Calculated properties

r²SCAN+U gives FeSe2O5 in Pbcn a hole mass (along c) of 28 m_e.

r²SCAN+rVV10 gives Ba2Cd2P3 in C2/m a hole mass (along b) of 0.24 m_e, a hole mass (at 3° from the normal to the ab plane) of 0.61 m_e and a hole mass (at 3° from a) of 11 m_e.